Calculated properties

Crystal, Space group, System, Functional, Remark, Result
orthorhombic antiperovskite Ca3PN, -, carriers: holes, "HSE06 with spin-orbit coupling where it matters, averaged at 300 K, over all directions", -, HSE06 mean hole effective mass m_h* 0.79 m_0
chalcopyrite InAlAs2, -, Ge incorporated on the Al sublattice (GeAl), a hydrogen-like model (on r²SCAN's band mass), a hydrogen-like estimate, "Ge donor level below the conduction band minimum (HSE06) 0.01 eV; distance of the deepest charge transition level from the closer band edge, calculated with HSE06 0.01 eV"
Ag7Nb8O24, "R3, #146", -, r2SCAN meta-GGA, -, heat of formation -2.1 eV/atom
Pd2AlGe(100) surface, "P2_1, #4", -, r2SCAN meta-GGA, -, surface energy per unit area 0.9 J m-2